DFT results

Compound, Space group, System, Method, Result
TaSiB2, R-3m, -, PBEsol, resistivity–mean free path product in the basal plane 7.817 10⁻¹⁶ Ω m²; ρλ along the c-axis 6.357 10⁻¹⁶ Ω m²
Al2CuRu, P4/mmm, -, PBE, resistivity–mean free path product in the basal plane 12.38 10⁻¹⁶ Ω m²; ρλ along the c-axis 12.37 10⁻¹⁶ Ω m²
CNbTi, P3m1, -, PBEsol, resistivity–mean free path product in the basal plane 8.085 10⁻¹⁶ Ω m²; ρλ along the c-axis 9.651 10⁻¹⁶ Ω m²
CuAl3, I4/mmm, -, PBEsol, resistivity–mean free path product in the basal plane 5.942 10⁻¹⁶ Ω m²; ρλ along the c-axis 6.762 10⁻¹⁶ Ω m²
CsCl-type AlRh, -, "-1.5% uniaxial strain along [111], other dimensions held", r²SCAN, resistivity–mean free path product in the basal plane 17.29 10⁻¹⁶ Ω m²; ρλ along the c-axis 17.53 10⁻¹⁶ Ω m²; energy difference ΔE with respect to the unstrained lattice 3.683 meV/atom; axial stress under uniaxial loading (tensile positive) -6.100 GPa
Au2Lu, I4/mmm, -, r²SCAN, resistivity–mean free path product in the basal plane 16.62 10⁻¹⁶ Ω m²; ρλ along the c-axis 13.96 10⁻¹⁶ Ω m²
AlB2-type B2Mg, P6/mmm, at 10 GPa, r²SCAN, resistivity–mean free path product in the basal plane 8.311 10⁻¹⁶ Ω m²; ρλ along the c-axis 10.25 10⁻¹⁶ Ω m²
CNRuTi, P3m1, -, r²SCAN, resistivity–mean free path product in the basal plane 9.363 10⁻¹⁶ Ω m²; ρλ along the c-axis 87.97 10⁻¹⁶ Ω m²
alpha-NiS, P63/mmc, at 10 GPa, PBEsol, resistivity–mean free path product in the basal plane 13.99 10⁻¹⁶ Ω m²; ρλ along the c-axis 7.028 10⁻¹⁶ Ω m²
Hf2TaC2N, P3m1, -, r²SCAN, resistivity–mean free path product in the basal plane 11.65 10⁻¹⁶ Ω m²; ρλ along the c-axis 19.19 10⁻¹⁶ Ω m²; ν (Hill average) 0.222; polycrystalline P-wave velocity 6.251 km s⁻¹; isotropic aggregate VS 3.735 km s⁻¹; Debye temperature ΘD from the average sound velocity 540.9 K
γ-H2V, Fm-3m, "-1.5% biaxial strain in the (001) plane, other dimensions held", r²SCAN, resistivity–mean free path product in the basal plane 7.158 10⁻¹⁶ Ω m²; ρλ along the c-axis 6.610 10⁻¹⁶ Ω m²; energy difference ΔE with respect to the unstrained lattice 3.857 meV/atom; direction-averaged in-plane stress σip (positive for tension) -6.964 GPa
CuPtTiW, P4mm, -, PBEsol, resistivity–mean free path product in the basal plane 8.636 10⁻¹⁶ Ω m²; ρλ along the c-axis 16.72 10⁻¹⁶ Ω m²
Nb2MoCN2, P-6m2, -, PBEsol, resistivity–mean free path product in the basal plane 14.06 10⁻¹⁶ Ω m²; ρλ along the c-axis 108.1 10⁻¹⁶ Ω m²; ν (Hill average) 0.249; polycrystalline P-wave velocity 8.447 km s⁻¹; isotropic aggregate VS 4.883 km s⁻¹; Debye temperature ΘD from the average sound velocity 735.3 K
Sr2N, R-3m, -, r²SCAN, resistivity–mean free path product in the basal plane 26.10 10⁻¹⁶ Ω m²; ρλ along the c-axis 277.9 10⁻¹⁶ Ω m²
TiTaC2, P4/mmm, -, PBEsol, resistivity–mean free path product in the basal plane 9.307 10⁻¹⁶ Ω m²; ρλ along the c-axis 9.368 10⁻¹⁶ Ω m²
γ-ZrH, P42/mmc, -, PBEsol, resistivity–mean free path product in the basal plane 16.34 10⁻¹⁶ Ω m²; ρλ along the c-axis 8.174 10⁻¹⁶ Ω m²
WC-type MoP, -, -0.8% uniaxial strain along [0001], PBEsol, resistivity–mean free path product in the basal plane 12.27 10⁻¹⁶ Ω m²; ρλ along the c-axis 8.903 10⁻¹⁶ Ω m²; energy difference ΔE with respect to the unstrained lattice 1.195 meV/atom; axial stress under uniaxial loading (tensile positive) -3.387 GPa
HfIr3, Pm-3m, +2.4% biaxial strain in the (001) plane, PBEsol, resistivity–mean free path product in the basal plane 8.257 10⁻¹⁶ Ω m²; ρλ along the c-axis 7.344 10⁻¹⁶ Ω m²; energy difference ΔE with respect to the unstrained lattice 22.55 meV/atom; direction-averaged in-plane stress σip (positive for tension) 9.878 GPa
TiIrAl2, I-4m2, on the lattice of TiAgAl2, PBEsol, resistivity–mean free path product in the basal plane 24.63 10⁻¹⁶ Ω m²; ρλ along the c-axis 7.253 10⁻¹⁶ Ω m²
MoW2, I4/mmm, -, r²SCAN, resistivity–mean free path product in the basal plane 8.073 10⁻¹⁶ Ω m²; ρλ along the c-axis 7.763 10⁻¹⁶ Ω m²
L10 PtZn, -, -, PBE, resistivity–mean free path product in the basal plane 12.56 10⁻¹⁶ Ω m²; ρλ along the c-axis 7.748 10⁻¹⁶ Ω m²
CNNbV, R3m, -, r²SCAN, resistivity–mean free path product in the basal plane 7.902 10⁻¹⁶ Ω m²; ρλ along the c-axis 16.61 10⁻¹⁶ Ω m²
D022 Al3Ti, -, -, PBEsol, resistivity–mean free path product in the basal plane 13.97 10⁻¹⁶ Ω m²; ρλ along the c-axis 15.47 10⁻¹⁶ Ω m²
body-centered cubic Ta, -, +1% biaxial strain in the (001) plane, PBE, resistivity–mean free path product in the basal plane 4.433 10⁻¹⁶ Ω m²; ρλ along the c-axis 4.186 10⁻¹⁶ Ω m²; energy difference ΔE with respect to the unstrained lattice 2.566 meV/atom; direction-averaged in-plane stress σip (positive for tension) 2.344 GPa
MoTaW, P3m1, -, r²SCAN, resistivity–mean free path product in the basal plane 9.468 10⁻¹⁶ Ω m²; ρλ along the c-axis 8.344 10⁻¹⁶ Ω m²
beta-Sn, I41/amd, -, PBEsol, resistivity–mean free path product in the basal plane 7.764 10⁻¹⁶ Ω m²; ρλ along the c-axis 9.292 10⁻¹⁶ Ω m²
dhcp Ag, -, "-4.5% biaxial strain in the (0001) plane, other dimensions held", PBEsol, resistivity–mean free path product in the basal plane 7.770 10⁻¹⁶ Ω m²; ρλ along the c-axis 8.534 10⁻¹⁶ Ω m²; direction-averaged in-plane stress σip (positive for tension) -18.35 GPa
CNbOV, P3m1, -, r²SCAN, resistivity–mean free path product in the basal plane 14.79 10⁻¹⁶ Ω m²; ρλ along the c-axis 32.25 10⁻¹⁶ Ω m²
MoAg, P4/nmm, on the lattice of ZrAg, r²SCAN, resistivity–mean free path product in the basal plane 9.337 10⁻¹⁶ Ω m²; ρλ along the c-axis 15.33 10⁻¹⁶ Ω m²
AlCu, P4/mmm, -, PBEsol, resistivity–mean free path product in the basal plane 9.734 10⁻¹⁶ Ω m²; ρλ along the c-axis 6.861 10⁻¹⁶ Ω m²
rock-salt LaS, Fm-3m, +2% biaxial strain in the (001) plane, rev-vdW-DF2, resistivity–mean free path product in the basal plane 11.92 10⁻¹⁶ Ω m²; ρλ along the c-axis 10.81 10⁻¹⁶ Ω m²; energy difference ΔE with respect to the unstrained lattice 13.12 meV/atom; direction-averaged in-plane stress σip (positive for tension) 4.042 GPa
CHfN2Ti2, P-3m1, -, r²SCAN, resistivity–mean free path product in the basal plane 8.200 10⁻¹⁶ Ω m²; ρλ along the c-axis 16.92 10⁻¹⁶ Ω m²; ν (Hill average) 0.207; polycrystalline P-wave velocity 7.787 km s⁻¹; isotropic aggregate VS 4.735 km s⁻¹; Debye temperature ΘD from the average sound velocity 710.7 K